Calculated properties

DFT-r2SCAN gives a neutral v_Mg center (site 2 of 3) in tetragonal CaMg6VO8 (P4/mmm) (32 atoms per supercell) (remark: doubtful: the cell's symmetry or starting geometry may have kept it from a lower structure) an average nearest-neighbor outward relaxation at the defect site of 0.186 Å and a max. displacement of host atoms of 0.276 Å.
DFT-r2SCAN gives the (11-20) face of rhombohedral YLuO3 (R3c) (t_film = 11.4 Å) an electron affinity χ of 2.02 eV.
DFT-HSE06 gives a Nb_Zr center in orthorhombic ZrMoSi4C6 (Pmm2) (1-in-4 replacement) a substitution energy E_sub of 0.46 eV.
SG4 predicts that hexagonal In3Ga4Ge2 (P-62m) has a DOS within ~0.2 eV of E_F of 0.418 states/eV per atom.
DFT-r2SCAN gives the (10-11) face of rhombohedral Ag5Al2 (R-3m) (t_film = 12.5 Å) a surface energy γ of 1.01 J/m2.
DFT-HSE06 gives the (100) surface of WRu3 (I4/mmm) (3.8 Å film) an E_vac − E_F of 4.43 eV.
DFT (LDA) predicts that a Sn_P center in tetragonal lithium zinc orthophosphate (I-4) (1-in-5 replacement) has a net spin magnetisation per cell of 1 μ_B and a maximum spin magnetic moment on a single atom of 0.189 μ_B.
DFT-PBEsol gives the (100) face of orthorhombic Sr2CdPAs (Cmc2_1) (t_film = 8.7 Å) an electron affinity χ of 3.20 eV.
PET-MAD-S 1.6 (machine-learned potential) predicts that a Sn_Si center in rhombohedral Ge5Si (R32) (1-in-8 replacement) has a substitution energy E_sub of 0.32 eV.
r²SCAN+rVV10 predicts that orthorhombic SrCaMnSe3 (Cmcm) (remark: not the ground state) has a maximum spin magnetic moment on a single atom of 4.325 μ_B.
DFT-HSE06 gives a neutral Al vacancy (next to 5 Al and 7 Ti) in Ti4NbAl5 (Cm) (30-atom cell) a DOS within ~0.4 eV of E_F of 0.563 states/eV per atom.
BEEF-vdW gives HgTcF6 (C2/m) a DOS within ~0.4 eV of E_F of 0.879 states/eV per atom.